{"formula": "calcium iodide (CaI₂)", "sg": "Pnnm", "case": "neutral H in an interstitial position (Hᵢ), calculated in a cell of 24 atoms", "xc": "GGA-PBEsol", "total magnetization of the cell [Bohr magnetons]": 1, "largest atomic spin magnetic moment [Bohr magnetons]": 0.413}
{"formula": "ordered InAs₀.₅Sb₀.₅", "sg": "P3m1", "case": "neutral Sb antisite on the In site (Sb_{In}) (next to 1 As and 3 Sb), calculated in a cell of 36 atoms", "xc": "r2SCAN meta-GGA", "remark": "doubtful", "total magnetization of the cell [Bohr magnetons]": 0.485, "largest atomic spin magnetic moment [Bohr magnetons]": 0.073}
{"formula": "calcium cadmium molybdenum oxide (CaCdMo₂O₈)", "sg": "I4̄", "case": "Nb replacing Mo (Nb_{Mo}) (site 2 of 2), site fraction 1/4", "xc": "GGA-PBEsol", "total magnetization of the cell [Bohr magnetons]": 1, "largest atomic spin magnetic moment [Bohr magnetons]": 0.111}
{"formula": "NaBeSb", "sg": "P63/mmc", "case": "neutral Sb vacancy, under -1.6% of biaxial strain in the (0001) plane, 24-atom cell", "xc": "DFT-LDA", "remark": "doubtful: the moment doesn't fit the electron count, so bands are partly filled on this k-mesh", "total magnetization of the cell [Bohr magnetons]": 0.711, "largest atomic spin magnetic moment [Bohr magnetons]": 0.018}
{"formula": "ordered Mg₀.₆Zn₀.₄O", "sg": "R3̄m", "case": "neutral Zn vacancy (V_{Zn}), calculated in a cell of 40 atoms", "xc": "GGA-PBE", "total magnetization of the cell [Bohr magnetons]": 1.963, "largest atomic spin magnetic moment [Bohr magnetons]": 0.176}
{"formula": "gallium aluminum phosphide (GaAl₅P₆)", "sg": "Cm", "case": "Sn replacing P (Sn_{P}) (site 2 of 6), site fraction 1/18", "xc": "DFT-LDA", "remark": "doubtful", "total magnetization of the cell [Bohr magnetons]": 0.002, "largest atomic spin magnetic moment [Bohr magnetons]": 0.000}
{"formula": "tantalum oxide (Ta₂O₅)", "sg": "Pmmn", "case": "N replacing O (N_{O}) (site 3 of 3), x_N = 5%", "xc": "GGA-PBEsol", "remark": "doubtful", "total magnetization of the cell [Bohr magnetons]": 1.001, "largest atomic spin magnetic moment [Bohr magnetons]": 0.456}
{"formula": "GaAl5N6", "sg": "P31m", "case": "O substituting for N (site 3 of 3), 16.7% O", "xc": "DFT-LDA", "remark": "doubtful", "total magnetization of the cell [Bohr magnetons]": 0.000, "largest atomic spin magnetic moment [Bohr magnetons]": 0.000}
{"formula": "TiGe₃O₈", "sg": "Cmmm", "case": "F replacing O (F_{O}) (site 2 of 3), site fraction 1/16", "xc": "GGA-PBEsol", "remark": "doubtful", "total magnetization of the cell [Bohr magnetons]": 0.969, "largest atomic spin magnetic moment [Bohr magnetons]": 0.336}
{"formula": "indium antimonide (InSb)", "case": "neutral Sb antisite on the In site (Sb_{In}), calculated in a cell of 32 atoms", "xc": "HSE06 hybrid DFT", "total magnetization of the cell [Bohr magnetons]": 0.000, "largest atomic spin magnetic moment [Bohr magnetons]": 0.000}
{"formula": "lutetium gallium oxide (LuGaO₃)", "sg": "C2/m", "case": "neutral Lu vacancy (V_{Lu}), calculated in a cell of 30 atoms", "xc": "r2SCAN meta-GGA", "total magnetization of the cell [Bohr magnetons]": 3, "largest atomic spin magnetic moment [Bohr magnetons]": 0.555}
{"formula": "titanium zirconium sulfide (Ti₂ZrS₆)", "sg": "P3̄m1", "case": "neutral S vacancy (V_{S}) (site 1 of 3), calculated in a cell of 36 atoms", "xc": "r²SCAN+D3(BJ)", "remark": "doubtful: the moment doesn't fit the electron count, so bands are partly filled on this k-mesh", "total magnetization of the cell [Bohr magnetons]": 1.144, "largest atomic spin magnetic moment [Bohr magnetons]": 0.164}
{"formula": "ZrTiN₂O", "sg": "Cc", "case": "neutral N vacancy (V_{N}) (site 1 of 2), calculated in a cell of 30 atoms", "xc": "r2SCAN meta-GGA", "total magnetization of the cell [Bohr magnetons]": 1, "largest atomic spin magnetic moment [Bohr magnetons]": 0.302}
{"formula": "Al5PSbAs3", "sg": "P1", "case": "neutral Al vacancy (next to 2 As and 2 P), 30-atom cell", "xc": "DFT-LDA", "remark": "doubtful", "total magnetization of the cell [Bohr magnetons]": 0.379, "largest atomic spin magnetic moment [Bohr magnetons]": 0.087}
{"formula": "MgCd2Zn3O6", "sg": "P3m1", "case": "neutral Cd vacancy (site 2 of 2), 36-atom cell", "xc": "PW91", "remark": "doubtful: the moment doesn't fit the electron count, so bands are partly filled on this k-mesh", "total magnetization of the cell [Bohr magnetons]": 1.764, "largest atomic spin magnetic moment [Bohr magnetons]": 0.276}
{"formula": "InAlAsSb", "sg": "R3m", "case": "neutral In vacancy (V_{In}), calculated in a cell of 28 atoms", "xc": "r2SCAN meta-GGA", "remark": "doubtful: the moment doesn't fit the electron count, so bands are partly filled on this k-mesh", "total magnetization of the cell [Bohr magnetons]": 1.746, "largest atomic spin magnetic moment [Bohr magnetons]": 0.277}